Formula	System	Method	Remark	Result
a-Si₀.₆₆La₀.₃₄O₁.₂N₀.₄₂	-	r2SCAN+rVV10	a learned potential made the glass	density 4.166 g/cm³; modulus of elasticity 95.710 GPa; average cation coordination number 5.044; mean bond length 2.080 Å; formation energy E_f -2.750 eV per atom
a-La₂O₃-Nb₂O₅-HfO₂ (molar ratio 29.7:26.6:43.8)	-	r2SCAN+rVV10	a learned potential made the glass	mean Born effective charge of hafnium 4.92 e; mean Born effective charge of lanthanum 4.37 e; mean Born effective charge of niobium 5.68 e; mean Born effective charge of oxygen -2.50 e
a-In₂O₃-Ga₂O₃ (35 mol% Ga₂O₃, balance In₂O₃)	-	r2SCAN+rVV10	a learned potential made the glass	Cahill-Pohl minimum thermal conductivity at room temperature 0.92 W/m-K; Cahill–Pohl κ_min(T → ∞) 1.0 W/m-K; longitudinal wave velocity 4.95 km s⁻¹; S-wave velocity 2.54 km s⁻¹
a-Si₀.₂C₀.₈ (ρ = 2.629 g/cm³)	-	r2SCAN+rVV10	a learned potential made the glass	constant-volume specific heat (harmonic approximation, 100 K) 0.151 J/(g K); constant-volume specific heat (harmonic approximation, 150 K) 0.306 J/(g K); constant-volume specific heat (harmonic approximation, 200 K) 0.464 J/(g K); constant-volume specific heat (harmonic approximation, 250 K) 0.613 J/(g K); constant-volume specific heat (harmonic approximation, 300 K) 0.746 J/(g K); constant-volume specific heat (harmonic approximation, 400 K) 0.963 J/(g K)
a-O₆₆.₆₇Si₃₃.₃₃	Pb on the Si site, Δμ_Pb = 0 (fcc Pb), Δμ_Si = 0 (elemental Si), E_F − E_VBM = 0, site average	r2SCAN meta-GGA	the same calculation in HSE06 failed its lab check; a learned potential made the glass	ΔE_f (charge state +1) 8.24 eV; ΔE_f (charge state 0) 7.91 eV; ΔE_f (charge state -1) 11.05 eV; ΔE_f (charge state -2) 15.05 eV
a-Se₅₆Sb₃₄Ge₅S₅	-	r2SCAN+rVV10	a learned potential made the glass	constant-volume specific heat (harmonic approximation, 100 K) 0.203 J/(g K); constant-volume specific heat (harmonic approximation, 150 K) 0.236 J/(g K); constant-volume specific heat (harmonic approximation, 200 K) 0.251 J/(g K); constant-volume specific heat (harmonic approximation, 250 K) 0.259 J/(g K); constant-volume specific heat (harmonic approximation, 300 K) 0.263 J/(g K); constant-volume specific heat (harmonic approximation, 400 K) 0.268 J/(g K)
a-Hf₀.₈₉La₀.₁₁O₁.₈N₀.₀₉	-	r2SCAN+rVV10	a learned potential made the glass	Cahill-Pohl minimum thermal conductivity at room temperature 0.89 W/m-K; Cahill–Pohl κ_min(T → ∞) 0.98 W/m-K; longitudinal wave velocity 4.68 km s⁻¹; S-wave velocity 2.45 km s⁻¹
a-In₂O₃-SiO₂ (molar ratio 53.8:46.2)	-	r2SCAN+rVV10	a learned potential made the glass	constant-volume specific heat (harmonic approximation, 100 K) 0.183 J/(g K); constant-volume specific heat (harmonic approximation, 150 K) 0.265 J/(g K); constant-volume specific heat (harmonic approximation, 200 K) 0.329 J/(g K); constant-volume specific heat (harmonic approximation, 250 K) 0.378 J/(g K); constant-volume specific heat (harmonic approximation, 300 K) 0.416 J/(g K); constant-volume specific heat (harmonic approximation, 400 K) 0.467 J/(g K)